Simulation summary

C₄H₁₂Br₂CuN₂₀ in P4nc, cell parameters taken from C₄H₁₂Cl₂CuN₂₀ by r2SCAN+D3(BJ) => net magnetic moment 0.03 μB per atom
Ca₈Ir in Fm3̄m by TPSS (remark: doubtful: it includes the strain energy of another functional's geometry) => formation energy -0.10 eV per atom
Cs₄CrGeBr₁₂ in R3̄m by DFT (LDA) => net magnetic moment 0.12 μB per atom
Mo2AsP in Pmm2 by OFR2 => density of states within about 0.4 eV of the Fermi level 0.445 states/eV per atom
CH₄ in I4̄3m by DFT (LDA) => volume 7.5 Å³ per atom
Mn2CuAl5 in Amm2 by DFT (PBEsol) => volume 13.5 Å³ per atom
ReNiSn in P4̄3m, at 10 GPa by DFT (PBEsol) => reflectance at 589 nm 55.38 %, refractive index at 589 nm 3.790, extinction coefficient at 589 nm 3.321, refractive index at 193 nm 1.427, extinction coefficient at 193 nm 2.555
Pt₇Pd in Fm3̄m, under biaxial strain of +2.25% in the (001) plane, other dimensions fixed by TM => calculated band gap 0.00 eV
Zr2TiS4Se2 in P3m1, +3% uniaxial strain along [11-20] by N12-SX => calculated smallest direct gap 0.705 eV
ordered Hf₀.₂Zr₀.₈Zn in P4/mmm by HSEsol+SOC => calculated band gap 0.00 eV
KCd2BO3F2 in R32 by DFT (PBEsol) => hole mass (harmonic mean over directions) 2.183 m_e
UNiSn₅ in P4/mmm by PET-OMat-S (machine-learned potential) => shear modulus (Hill average) 17.05 GPa, Young's modulus (Hill average) 47.02 GPa, elastic constant C11 83.17 GPa, elastic constant C12 63.48 GPa, elastic constant C13 47.83 GPa, elastic constant C33 97.19 GPa
Sc6AsP2Sb3 in C2/m, -1% biaxial strain in the (010) plane by DFT (PBEsol) => volume 21.1 Å³ per atom
NiBiF5 in C2/c, spins up-up-down-down by DFT (PBEsol) => net magnetic moment 0.00 μB per atom
MnCu₁₄Sn in P4/mmm by DFT (PBEsol) => lowest optical phonon at the zone centre (negative if imaginary) 75.92 cm⁻¹
Fe₂Ni₄SeS₃ in Cm by DFT (r2SCAN) => volume 12.5 Å³ per atom
MgHg₂S₃ in Cc by DFT (r2SCAN) => volume 24.9 Å³ per atom
W₇Rh₆ in R3̄m, cell parameters taken from Hf₇Rh₆ by DFT (PBEsol) => density of states within about 0.4 eV of the Fermi level 0.932 states/eV per atom
C₆H₉BF₃NO in P2₁/c by optPBE-vdW (remark: doubtful: the cell isn't fully relaxed) => calculated band gap 3.83 eV
PdAg6 in R-3m by vdW-DF-C09 (remark: doubtful: it includes the strain energy of another functional's geometry) => formation energy -0.01 eV per atom
rutile WO₂ in P4₂/mnm by DFT (LDA) => density of states within about 0.2 eV of the Fermi level 0.277 states/eV per atom
MnFe₂Pt₂Co₅ in P4mm by r2SCAN+rVV10 => net magnetic moment 1.89 μB per atom
CsSrCaO₆Br in R3, cell parameters taken from CsSrCaO₆I by DFT (LDA) => calculated smallest direct gap 1.287 eV
WPd₆Ga in P4/mmm by DFT (LDA) (remark: doubtful: it includes the strain energy of another functional's geometry) => formation energy -0.27 eV per atom